r2SCAN+rVV10 gives K2PaI8 (space group C2/m) a band centre from the Fermi level (filled shells, I 5p) of -2.57 eV.
r²SCAN gives YbCuSb2 (space group P4/nmm) a band centre from the Fermi level (filled shells, Sb 5s) of -9.43 eV, an electrons per atom (filled shells, Sb 5p) of 3.5 and a band centre from the Fermi level (filled shells, Sb 5p) of -2.99 eV.
r2SCAN+rVV10 predicts that InGeTe (space group R-3m) has a band centre from the Fermi level (filled shells, Ge 4p) of -3.36 eV, an electrons per atom (filled shells, Te 5s) of 1.7, a band centre from the Fermi level (filled shells, Te 5s) of -11.30 eV, an electrons per atom (filled shells, Te 5p) of 4.3 and a band centre from the Fermi level (filled shells, Te 5p) of -2.85 eV.
r²SCAN gives CuAsSe (space group Pnma) a band centre from the Fermi level (filled shells, Se 4p) of -4.18 eV.
r2SCAN+rVV10 predicts that Sb3SeS3 (space group P-1) has a band centre from the Fermi level (filled shells, S 3p) of -3.60 eV.
r²SCAN gives Ti3SnC2 MAX phase (space group P63/mmc) a band centre from the Fermi level (filled shells, C 2p) of -3.57 eV.
r²SCAN gives Ce2Cr2Si2C (space group C2/m) a band centre from the Fermi level (filled shells, Si 3p) of -2.61 eV, an electrons per atom (filled shells, C 2p) of 3.1 and a band centre from the Fermi level (filled shells, C 2p) of -3.04 eV.
r²SCAN predicts that La2Cu6P5 (space group I4/mmm) has a band centre from the Fermi level (filled shells, P 3p) of -3.78 eV.
r2SCAN+rVV10 predicts that silver indium disulfide (space group P3m1) has a band centre from the Fermi level (filled shells, S 3p) of -4.00 eV.
r²SCAN gives GeNb4Se8 (space group P63/mmc) a band centre from the Fermi level (filled shells, Se 4p) of -3.21 eV.
r²SCAN gives ScCo2BC (space group Cmcm) a band centre from the Fermi level (filled shells, C 2p) of -4.46 eV.
r2SCAN+rVV10 gives Sr2InPbP (space group P2_1/m) a band centre from the Fermi level (filled shells, Pb 6p) of -1.83 eV, an electrons per atom (filled shells, P 3p) of 4.6 and a band centre from the Fermi level (filled shells, P 3p) of -2.36 eV.
r2SCAN+U gives Cs3Ag2PuBr9 (space group P-3m1) a band centre from the Fermi level (filled shells, Pu 5f) of -1.60 eV, an electrons per atom (filled shells, Br 4p) of 5.5 and a band centre from the Fermi level (filled shells, Br 4p) of -2.23 eV.
r²SCAN predicts that Rh3InSnSe2 (space group R-3m) has a band centre from the Fermi level (filled shells, Sn 5s) of -7.71 eV, an electrons per atom (filled shells, Sn 5p) of 2.3, a band centre from the Fermi level (filled shells, Sn 5p) of -3.59 eV, an electrons per atom (filled shells, Se 4p) of 4.2 and a band centre from the Fermi level (filled shells, Se 4p) of -4.48 eV.
r²SCAN predicts that Zr4AuGeC2 (space group P-6m2) has a band centre from the Fermi level (filled shells, Ge 4p) of -2.60 eV, an electrons per atom (filled shells, C 2p) of 3.3 and a band centre from the Fermi level (filled shells, C 2p) of -3.24 eV.
r2SCAN+rVV10 gives NbAsSe3 (space group Pnma) a band centre from the Fermi level (filled shells, Se 4p) of -3.45 eV.
r²SCAN gives La2Co3PtAs4 (space group P-4m2) a band centre from the Fermi level (filled shells, Pt 5d) of -3.74 eV, an electrons per atom (filled shells, As 4s) of 1.5, a band centre from the Fermi level (filled shells, As 4s) of -11.73 eV, an electrons per atom (filled shells, As 4p) of 3.6 and a band centre from the Fermi level (filled shells, As 4p) of -4.11 eV.
r2SCAN+rVV10 gives Y3ZrSb4 (space group P2/c) a band centre from the Fermi level (filled shells, Sb 5p) of -2.90 eV.
r2SCAN+rVV10 predicts that Y3GeTe2 (space group Immm) has a band centre from the Fermi level (filled shells, Te 5s) of -12.60 eV, an electrons per atom (filled shells, Te 5p) of 4.5 and a band centre from the Fermi level (filled shells, Te 5p) of -4.27 eV.
r2SCAN+rVV10 predicts that AlCr2Te4 (space group Fd-3m) has a band centre from the Fermi level (filled shells, Te 5p) of -3.49 eV.
r2SCAN+rVV10 gives La6Sb3As2Te (space group C2/m) a band centre from the Fermi level (filled shells, Sb 5p) of -2.06 eV, an electrons per atom (filled shells, As 4s) of 1.5, a band centre from the Fermi level (filled shells, As 4s) of -10.32 eV, an electrons per atom (filled shells, As 4p) of 3.8, a band centre from the Fermi level (filled shells, As 4p) of -2.32 eV and an electrons per atom (filled shells, Te 5s) of 1.6.
r²SCAN gives LaNi2As2 (space group I4/mmm) a band centre from the Fermi level (filled shells, As 4s) of -11.94 eV, an electrons per atom (filled shells, As 4p) of 3.6 and a band centre from the Fermi level (filled shells, As 4p) of -4.30 eV.
r2SCAN+rVV10 predicts that TlMo3Te3 (space group P6_3/m) has a band centre from the Fermi level (filled shells, Te 5s) of -12.00 eV, an electrons per atom (filled shells, Te 5p) of 4.3 and a band centre from the Fermi level (filled shells, Te 5p) of -3.48 eV.
r2SCAN+rVV10 gives Cu2GeTe3 (space group P1) a band centre from the Fermi level (filled shells, Te 5s) of -12.00 eV, an electrons per atom (filled shells, Te 5p) of 4.4 and a band centre from the Fermi level (filled shells, Te 5p) of -3.62 eV.